First-principles data

- non-crystalline In-Ga oxide of metal composition In:Ga = 1:5, O atom (bonded to 1 In and 2 Ga; 2.41 Å from the defect) at an O vacancy with two H 4.2 and 7.2 Å away (charge +2; as one H on metal and a hydroxyl; the missing O was bonded to 3 Ga; the metals nearest to the vacant site are Ga at 1.9 Å, Ga at 2.2 Å, Ga at 2.3 Å, Ga at 3.0 Å and Ga at 3.0 Å): r2SCAN (remark: such values missed their lab check; a learned potential made the glass) ¹⁷O NMR quadrupolar coupling parameter C_Q 4.45 MHz, asymmetry ηQ of the quadrupole coupling tensor 0.70
- orthorhombic ZrSi2 in Cmcm, Ge_{Zr} center, chemical potentials bounded by the elemental phases or spontaneous vacancy formation, competing compounds not considered: PBEsol on r2SCAN geometries (remark: not checked against measurements) solution energy of Ge under Zr-rich conditions, relative to bulk Ge 4.34 eV, solution energy of Ge under Si-rich conditions, relative to bulk Ge 2.06 eV
- H-covered Si(001)-2×1, strained by +3.0% in its plane, neutral S atom on Si's site, 2.51 nm² cell: r2SCAN+rVV10 (remark: this method missed its lab check; may include the trapping of the dopant's carrier; the dopant has lost some of that site's bonds) E_seg(9→6), negative = favourable -0.04 eV
- wurtzite ZnO with Cd on 8.33% of the cation sites, (0001) film at +1% biaxial strain, one quasi-random Zn44Cd4O48 cell, single domain: LDA (remark: the same calculation in r2SCAN+rVV10 missed its lab check) effective d33 of a film clamped by its substrate, along the film normal 7.30 pm/V
- InP in F-43m, ordered alloy with Si on 1 of 8 P sites, neutral In8P7Si cell of symmetry F-43m, in tension along [111], other stresses relaxed: r2SCAN (remark: not checked against measurements; earlier instabilities weren't tested) ideal tensile strength (first maximum of the true stress) 12.2 GPa, engineering strain corresponding to the ideal tensile strength 17.5 %, relative change in theoretical tensile strength σth vs. the pure host -3.3 %
- surface reaction *HF → *F + *H on the Ru(0001) surface already carrying 11.8 fluorine atoms per nm², slab cell with a surface area of 1.02 nm²: rev-vdW-DF2 (remark: this method missed its lab check on clean surfaces' barriers; it binds differently on the clean surface) coverage-induced shift of the transition-state energy from its clean-surface value, both relative to the gas phase 0.93 eV
- reactant complex of the gas-phase abstraction Ni(dmap)2 + CH3 → Ni(CH3N(CH2)CH2CH(CH3)O)(dmap) + CH4, doublet; dmap: 1-dimethylamino-2-propoxide: PBE0-D3(BJ)//ωB97X-D3(BJ) (remark: not checked against measurements) 298 K enthalpy referenced to the isolated reactants -10.7 kJ mol⁻¹
- GaN, In_{Ga}-N_{i} complex, spin state with total moment 2 μB for defect charge +1 and 1 μB for defect charge 0, metastable form of the defect at charge 0: HSE06 (remark: the pair isn't bound at some charges; such energies were too low in their lab check) vertical photoluminescence energy for electron capture at charge +1 0.32 eV, vertical optical ionization energy, electron to the conduction band, initial charge state 0 2.30 eV, vertical emission energy for recombination of a valence band hole with the defect in charge state 0 0.91 eV, vertical hole photoionization energy of the defect in charge state +1 2.89 eV
- Nb–N bond cleavage in NbO(OH)2-NHNbO(OH)2 (a cluster model of an oxidized niobium nitride surface) by H3PO4 in aqueous solution, microsolvated by 3 extra waters, 1 mol/L etchant, metal binds the entering ligand first: ωB97M-V/SMD//B3LYP-D4 (remark: this method missed its lab check; the metal has fewer neighbors than in many solids, so may react far more easily than its film; the metal may hold too few waters; ωB97M-V's barriers on metals are below measured ones; forms with a further bridge, which can be much lower, were left out) activation free energy at 25 °C (largest rise from the reactants or any earlier minimum) 28.9 kJ mol⁻¹, common logarithm of the transition-state theory (TST) rate per bond per second in 1 molar etchant at 25 °C 7.7
- H in place of one Al atom 2.8 Å below the Al-terminated RuAl(100) surface, H sits at the side of the vacancy, whose formation is included: BEEF-vdW on rescaled rev-vdW-DF2 geometries (remark: the same calculation in rev-vdW-DF2 missed its lab check on pure metals) energy to substitute H for Al, with H from ½ H2(g) and Al returned to Al(s) 3.90 eV, E_seg (vs. equivalent site 5.8 Å deep, negative when this site is preferred) -0.20 eV
- bulk NiO in Fm-3m, etch reaction NiO(s) + 2 HCl(g) + 2 pyridine(g) → NiCl2(py)2(g) + H2O(g) (py = pyridine): rev-vdW-DF2//r2SCAN+rVV10 (remark: only r2SCAN+rVV10 has a lab check's verdict; a structure isn't fully relaxed; another spin state is close in energy) total reaction energy per atom removed -1.69 eV
- Cl on O's site in amorphous In-Zn oxide (In:Zn = 5:1), Fermi level at the conduction band minimum, against ½Cl2 and ½O2: HSE06 (remark: a learned potential made the glass; not checked against measurements; some sites trap no further electrons) site-to-site variation (standard deviation) of ΔHf for the defect with charge +1 0.34 eV
- stepped Rh(100) surface with a single Ag adatom at a close-packed step: transition-state theory on PBEsol (remark: the same calculation in r2SCAN+rVV10 missed its lab check on barriers) hopping rate per path along the step edge, at its foot, at 25 °C 6.8e+06 s⁻¹, hopping rate per path along the step edge, at its foot, at 100 °C 9.1e+07 s⁻¹, hopping rate per path along the step edge, at its foot, at 250 °C 1.8e+09 s⁻¹, hopping rate per path along the step edge, at its foot, at 400 °C 9e+09 s⁻¹
- a-InGaZnO (In:Ga:Zn = 1:1:4) with one O atom replaced by F: r2SCAN (remark: a learned potential made the glass; not checked against measurements; a lower hop is often missed; one hop doesn't show how mobile it is) σ(Ea) over sites, lowest single hop of F, q = +1 0.62 eV
- hydroxyl-terminated monoclinic-phase ZrO2(001) carrying 7.5 bridging OH groups per nm², after 5.6 OH groups per nm² were each replaced by one F, 1.07 nm² slab cell: r2SCAN+rVV10 HOMO level of the slab's upper half relative to vacuum -7.96 eV, lowest unoccupied eigenvalue of the upper half of the slab, aligned to the vacuum level -3.53 eV
- alpha-Al2O3, Nb_{Al} center, charge 0, spin 1, about C3 symmetry, nucleus: Al with 6 O at 1.82 to 1.99 Å, 3.24 Å from the atom with the most spin, mean of 3 alike: r2SCAN on HSE06 geometries ²⁷Al quadrupolar coupling constant -3.38 MHz, Voronoi atomic spin population ρ 0.005 electrons
- cubic Mo in Im-3m, interstitial C paired with W substituting for Mo, cell with 108 lattice sites, defect–defect distance 1.96 Å, 4 bridging host atoms, C 5-fold coordinated to Mo: RPBE on rescaled r2SCAN geometries (remark: not checked against measurements) E_bind (> 0 attractive, < 0 repulsive) -0.079 eV
- diamond (C), Al_{C}-C_{i} complex, charge -2, spin 1/2, about Cs symmetry, nucleus: C with 3 C at 1.32 to 1.44 Å and 1 Al at 2.04 Å, part of the defect, 1.32 Å from the atom with the most spin: r2SCAN on HSE06 geometries (remark: in a test radical the isotropic part was over 25% off the all-electron value) A_iso(¹³C) -24.5 MHz, b(¹³C) (where A∥ = a + 2b) -1.90 MHz
- TiSi2 in Fddd, dissolved Sc, rich limits set by the pure elements or spontaneous vacancies, ignoring other compounds: PBEsol on r2SCAN geometries (remark: the same calculation in r2SCAN missed its lab check; this route is in doubt) equilibrium activation energy for diffusion by the Ti vacancy mechanism, relative to its most stable site (Ti-rich limit) 8.46 eV, activation energy for Ti-vacancy-mediated diffusion at equilibrium under Si-rich conditions, referenced to the most stable site 5.99 eV
- reaction Si3H8* → SiH3SiH2* + SiH3* on Si-terminated CoSi2(111) precovered with 1.3 iPr-amd per nm², 1.49 nm² cell, iPr-amd: N,N'-diisopropylacetamidinate: harmonic transition-state theory on r2SCAN+rVV10//rev-vdW-DF2 (remark: the same calculation in rev-vdW-DF2 missed its lab check on clean surfaces' barriers; a lower path, on which other bonds change too, may exist; only an estimate, as no saddle converged) lg(k_fwd/s⁻¹) at 200 °C 7.5, lg(k_fwd/s⁻¹) at 300 °C 8.2, lg(k_fwd/s⁻¹) at 400 °C 8.7, log10(k_rev/s⁻¹) at 300 °C, per site at unit coverages -5.6, common logarithm of the reaction probability per surface collision from the gas phase at 300 °C, layer blocking not included -5.3
- amorphous HfO2 on monolayer WSe2, O atom (bonded to 3 Hf at 2.03 to 2.18 Å; 2.7 Å from the defect's centre; 6.3 Å into the amorphous HfO2 from the other interface) at interstitial H (charge -1; 6.6 Å into the amorphous HfO2 from the interface) in a stack: HSE06 ΔSCF on HSE06+D3(BJ) geometries (remark: atoms' shifts narrowly missed their lab check; one small model of the interface; includes a wider rearrangement of the stack) ΔEB(O 1s) relative to the same atom in the defect-free system -0.10 eV
- AlN, Hf_{Al}-Zn_{Al} complex, charge +1, spin 1/2, about Cs symmetry, nucleus: Zn with 4 N at 1.96 to 2.19 Å, part of the defect, 2.19 Å from the atom with the most spin: PBEsol on HSE06 geometries quadrupole coupling constant of ⁶⁷Zn 41.4 MHz, Voronoi atomic spin population ρ 0.060 electrons
- trigonal Ta2N in P-31m, interstitial Mg (Mg_{i}) diffusion: r2SCAN (remark: not checked against measurements) in-plane migration barrier, (001) plane 1.16 eV, Em (3D) 1.20 eV, dissolution energy of Mg at the rate-limiting saddle point (reference: bulk magnesium) 9.37 eV
- m-HfO2, Lu_{Hf}-V_{O} complex, charge 0, spin 1/2, on the O site with 3 Hf at a mean 2.08 Å, about C1 symmetry, nucleus: O with 3 Hf at 2.04 to 2.17 Å, 3.73 Å from the atom with the most spin: r2SCAN on HSE06 geometries oxygen-17 quadrupole coupling constant (QCC) 1.03 MHz, Voronoi atomic spin population ρ 0.036 electrons
- HO2⁻-mediated cleavage of the Si-N bond of the silicon nitride cluster model Si(OH)F2-NHSiH3 in water, the O-O bond of HO2⁻ staying intact, 3 additional explicit water molecules, 1 M etchant, associative mechanism: DLPNO-CCSD(T)/CBS//B3LYP-D4 plus ωB97M-V/SMD solvation (remark: this method missed its lab check; a deeper minimum may come first, from which it would be higher; ωB97M-V's Si-N barriers are far below those from measured etch rates) activation free energy at 25 °C (largest rise from the reactants or any earlier minimum) 49.0 kJ mol⁻¹, common logarithm of the transition-state theory (TST) rate per bond per second in 1 molar etchant at 25 °C 4.2
- rhombohedral ZnInGaO4 in R3m, O vacancy, direction-averaged, ordered crystal model, O site in a 1 Zn/3 In coordination shell, defect charge q = +2, phonon-electron scattering omitted: PBEsol (partly with r2SCAN force constants) + T-matrix and Boltzmann transport (remark: the same calculation in r2SCAN missed its lab check on dopants that give free carriers; the defect's scattering is probably a little low; the real, disordered material conducts heat much less well; a lower structure may have been missed; this charge state may not be the stable one) critical defect concentration for a 50% drop in κL at 300 K 9.1e+20 cm⁻³
- amorphous phase of In-Ga-Zn-O with 2:1:1 cation stoichiometry, In atom (bonded to 5 O; 2.14 Å from the defect) at an O vacancy (charge +2; the missing O was bonded to 2 In, 1 Ga and 1 Zn; nearest metals In at 2.1 Å, Ga at 2.4 Å, In at 2.7 Å, Zn at 2.7 Å and In at 3.5 Å): r2SCAN (remark: not checked against measurements; a learned potential made the glass; without the cell's charged background, about 0.2 eV higher per unit of positive charge; with the core hole its sign may differ) In 1s binding energy shift in the initial-state approximation, relative to the In mean in the pristine film 0.34 eV, initial-state In 1s core-level binding energy shift relative to the same atom in the defect-free structure 0.24 eV
- (111)-stacked superlattice of perovskite-structured SrZrO3 and BaZrO3, 1 and 1 cation planes in turn, stress-free, space group Pmn21, pseudocubic axes a ≤ b ≤ c, single domain at 0 K and fixed strain: PBEsol (remark: not checked against measurements; the cell is polar, so this may be a frozen ferroelectric's response) cross-plane relative permittivity εr between applied fields of ±1 MV/cm 46.3, field-induced out-of-plane polarization at 1 MV/cm 4.01 μC/cm², energy storage density at 1 MV/cm perpendicular to the layers 2.00 J/cm³
- gas-phase conversion of Nb(NH2)F4 to Nb(NH2)2F3 via protonolysis by NH3 with release of HF: ωB97X-D3(BJ) newly formed Nb–N bond distance in product 1 1.96 Å, MBO(Nb–N) for the new bond in the first product 1.10, Nb Hirshfeld charge (first product) 1.02 e, H-F bond length in the second product (bond formed by the reaction) 0.93 Å, BO_Mayer(H–F) of the new bond in product 2 0.97
- monoclinic Ga2O3, Ca_{Ga}-Mg_{Ga} complex, minimum-energy configuration at every charge state: HSEsol (remark: the pair may not be bound; not checked against measurements) relaxation volume in charge state -1 with the Fermi level at the valence band maximum 16.3 Å3, relaxation volume ΔV_rel of the -1 charge state, Fermi energy at the conduction band edge 9.1 Å3
- SiH3Cl* → SiH3* + Cl* over Si-terminated TaSi2(10-12) in the presence of 7.9 CH3 per nm², slab cell with a surface area of 1.53 nm²: RPBE//rev-vdW-DF2 (remark: the surface itself rearranges; an adsorbed state may be short-lived; it may split as it lands; the layer has a lower arrangement that the search missed; the barrier may be far too high, as the path may not begin at the reactant's lowest pose; the saddle has no imaginary mode on a rigid slab; further bonds break past the saddle; the reactant is unbound in this method, so this means little) activation energy (Ea) relative to the adsorbed reactant state 1.05 eV
- non-crystalline In-Ga oxide of metal composition In:Ga = 3:1, Ga atom (bonded to 4 O; 2.38 Å from the defect) at interstitial H (charge -1; as H on metal; nearest metals In at 1.8 Å, In at 2.3 Å, Ga at 2.4 Å, Ga at 2.6 Å and Ga at 2.9 Å): r2SCAN (remark: not checked against measurements; a learned potential made the glass; it may ionize in a larger cell; usually not the lowest form at this charge; without the cell's charged background, about 0.2 eV higher per unit of positive charge; with the core hole its sign may differ) Ga 1s binding energy shift in the initial-state approximation, relative to the Ga mean in the pristine film -0.42 eV, initial-state Ga 1s core-level binding energy shift relative to the same atom in the defect-free structure -0.01 eV